First-principles data

bare W(110) versus amorphous SiO2 with 4.1 OH per nm², initial uptake of HfI4 after the inhibitor (dimethylamino)trimethylsilane (100 Pa; a full layer wherever it stays), precursor at 10 Pa / transition-state theory on optB88-vdW//r²SCAN+rVV10 (no better than guessing on published processes) (remark: r2SCAN+rVV10 missed its lab check on sticking probabilities; first steps on ideal surfaces, not a film's selectivity; one patch of a glass that a learned potential made; the reference surface relaxed to a lower form; the slab has a lower form; this approach missed its lab check on selectivity; uptake on SiO2 may be too high; uptake on W(110) is rough) / lg of the substrate-to-substrate uptake rate ratio, W(110) divided by SiO₂, T = 150 °C: 21.2 / lg of the substrate-to-substrate uptake rate ratio, W(110) divided by SiO₂, T = 250 °C: 17.3